We ran rev-vdW-DF2 on r2SCAN+rVV10 geometries on one Pt atom on free-standing graphene with a divacancy whose 4 rim atoms are alternately substituted by N and O (remark: not checked against measurements; leaving the opening costs more) and found that its barrier to cross the sheet from its most stable binding site is 0.90 eV. When the reaction RuO4 → RuO3* + O* at a full inhibitor layer of benzotriazole (bound by benzotriazole → C6H4N3* + ½ H2; 5.0 per nm²), less one molecule per cell, on clean (100) surface of TiN (1.78 nm² cell, gas at 10 Pa) is calculated with transition-state theory on r2SCAN+rVV10 (remark: not checked against measurements; from a constrained structure, not a true saddle; the rate leaves out the wait in a deeper state, so may be far too fast; the top may be a constrained point on the way into the layer; with estimated vibrations), the log10 of the reverse rate constant in s⁻¹ at 250 °C is -34.3 and the log10 of the reaction probability per surface collision at 250 °C is -6.3.